Computed values

With r2SCAN+rVV10, we obtain for the etch step (*Si)3Si• + CCl4(g) → (*Si)3SiCl + CCl3(g) (the dangling bond taking Cl from CCl4) on Si(111) surface with each topmost Si atom bonded to one H atom (lateral cell size: 1.15 nm²) (remark: this method missed its lab check on barriers; no saddle was found; semilocal DFT tends to lower or remove radicals' barriers; the barrier from the intact adsorbed state is unknown) an activation barrier (from the start of the path) of 0.00 eV and an overall barrier (largest rise from any state to a later one, desorption included) of 0.26 eV.
Calculations on the reaction MeOH → OMe* + H* (dissociative adsorption) on pristine α-quartz SiO2(0001) reconstructed to close the surface with siloxane bridges (computational cell spanning 1.44 nm^2) with r2SCAN+rVV10 (remark: this method missed its lab check on barriers; a higher saddle may lie on the way; may be largely strain; the saddle covers only part of the step; the saddle may be that of another motion) yield an activation barrier (from the adsorbed state) of 1.67 eV and a transition-state energy (relative to the separated reactants) of 1.42 eV.
With r2SCAN+rVV10, we obtain for the etch step (*N)SiF3 + HCl(g) → *NH + SiClF3(g) (HCl breaking the last Si-N back bond; once the site has reacted with 2 HF) on (0001)-oriented β-Si3N4 covered by OH and NH species at respective areal densities of 6.0 and 6.0 per nm² (lateral cell size: 1.50 nm²) (remark: this method missed its lab check on barriers; the reference surface relaxed to a lower form; the surface is metastable, as it has a lower form) an activation barrier (from the adsorbed state) of 1.01 eV, a transition-state energy (relative to the separated reactants) of 0.56 eV and a reverse barrier (from the adsorbed products) of 1.07 eV.
Calculations on the ligand transfer F* + Si(CH3)4 → CH3* + SiF(CH3)3, which hands CH3 to a top Al atom (originally bonded to 2 O and 2 F) on amorphous Al2O3 with 7.2 F/nm² (in-plane supercell area: 1.11 nm2) with r2SCAN+rVV10 (remark: this method missed its lab check on barriers; a higher saddle may lie on the way; one patch of a glass that a learned potential made; the surface is metastable, as it has a lower form) yield an activation barrier (from the adsorbed state) of 1.44 eV, a transition-state energy (relative to the separated reactants) of 0.92 eV, a reverse barrier (from the adsorbed products) of 1.00 eV and an overall barrier (largest rise from any state to a later one, desorption included) of 1.44 eV.
With RPBE//r2SCAN+rVV10, we obtain for the etch step (*Si)SiCl3 → *SiCl + SiCl2(g) (SiCl2 leaving; once the site has reacted with 2 HCl) on Si0.5Ge0.5(100)-(2×1), with one Cl on each dimer atom (1.22 nm² cell) (remark: r2SCAN+rVV10 missed its lab check on barriers; includes the strain of a crowded layer; one random arrangement of the alloy) an activation barrier of 1.31 eV and a reverse barrier (from the adsorbed products) of 0.95 eV.